At the HSE06-D3(BJ)//r2SCAN+rVV10 level, the reaction O-H* + HfCl4 → O-HfCl3* + HCl (first ligand exchange) on Ge(100)-(2×1) with OH-Ge-Ge-H dimers, all oriented the same way along the row (1.28 nm² slab cell) (remark: r2SCAN+rVV10 missed its lab check on barriers) shows an activation barrier from the adsorbed state of 0.91 eV, an energy of the transition state above the separated reactants of -0.86 eV, an Eb,rev referenced to the adsorbed products of 0.08 eV and an overall activation energy, largest rise from any state to a later one, with desorption included of 0.95 eV. At the r2SCAN+rVV10 level, the reaction OctSH → C8H17S* + H* (by S-H scission, opening one of the surface's Si-O bonds; OctSH = 1-octanethiol) on model SiOCH: methylated a-SiO2, 2.8 Si-CH3 nm⁻², 1.4 OH nm⁻² (lateral cell area: 2.90 nm²) (remark: this method missed its lab check on barriers; one patch of a glass that a learned potential made; the slab may have a lower form) shows an Ea from the adsorbed state of 1.45 eV and a saddle-point energy relative to the isolated reactants of 0.56 eV. At the r2SCAN+rVV10 level, the reaction OctSH → C8H17S* + H* (by S-H scission; OctSH = 1-octanethiol) on amorphous Al2O3 with 7.2×10¹⁴ OH/cm² (lateral cell area: 2.22 nm²) (remark: this method missed its lab check on barriers; one patch of a glass that a learned potential made; the slab has a lower form) shows an Ea from the adsorbed state of 0.68 eV and a saddle-point energy relative to the isolated reactants of -0.63 eV. According to ωB97M-V//r2SCAN+rVV10 with a CCSD(T) cluster correction, the reaction CH3* → CH2* + H* (decomposition of an adsorbed fragment; the group's H moves to a surface Si atom that is two bonds from its site) at two neighbouring top atoms (Si-CH3 and bare Si) on 4H-polytype SiC(0001) otherwise covered by H (0.98 nm² slab cell) (remark: r2SCAN+rVV10 missed its lab check on barriers) has a reaction barrier of 1.52 eV and an Ea,rev of 0.99 eV.